Compound & Symmetry & Method & Result \\
\hline
cubic Hf2MnRu & Fm-3m & r²SCAN & bare plasma frequency ωpl 4.06 eV; rms band velocity at the Fermi level 4.46 ×10⁵ m/s; resistivity–mean free path product (ρλ) 14.6 ×10⁻¹⁶ Ω m²; transport spin polarization 11 % \\
AgCoF3 & P-1 & r2SCAN+U & elastic stiffness C11 94.2 GPa; elastic stiffness C12 69.4 GPa; elastic stiffness C13 68.0 GPa; elastic stiffness C22 98.0 GPa; elastic stiffness C23 69.7 GPa; elastic stiffness C33 95.3 GPa \\
CaMgAuGa & Amm2 & r²SCAN & calculated bandgap 0.00 eV \\
rhombohedral CaAuSb & R3m & r2SCAN+rVV10 & mean Ca Bader volume 14.3 Å³; mean Au Bader volume 29.3 Å³; mean Sb Bader volume 33.2 Å³ \\
FeCo2Ir & P4/mmm & r²SCAN & m(Fe) 3.12 Bohr magnetons; m(Co) 2.07 Bohr magnetons; m(Ir) 0.74 Bohr magnetons \\
orthorhombic InNbB2O6 & Pmn21 & r²SCAN & first-neighbor distance r(B–O) 1.35 Å; first-neighbor distance r(Nb–O) 1.79 Å; first-neighbor distance r(In–O) 2.65 Å \\
orthorhombic LaCoC2 & Amm2 & r²SCAN & smallest carbon–carbon separation d_min 1.37 Å; first-neighbor distance r(Co–C) 1.98 Å; first-neighbor distance r(La–C) 2.78 Å \\
Y6MnSn2 & P-62m & r²SCAN & absolute value of the spin moment μS at the Y site (SOC included) 0.29 Bohr magnetons; absolute value of the spin moment μS at the Mn site (SOC included) 4.01 Bohr magnetons; net spin magnetic moment including spin–orbit interaction 0.08 μB per formula unit \\